{"formula": "Cd2Al3InO8", "sg": "R-3m", "xc": "LDA", "hole conductivity effective mass (directional harmonic mean) [m0]": 1.732, "mixing enthalpy with respect to Fd-3m CdIn2O4 and Fd-3m CdAl2O4 [meV/atom]": 18.33}
{"formula": "GaAl3As4", "sg": "R3m", "case": "(11-20) surface, 4.0 Å film", "xc": "LDA", "mean NN distance [Å]": 2.377, "slab thickness d between the centres of the outermost atoms [Å]": 2.473, "shortest interatomic distance [Å]": 2.372}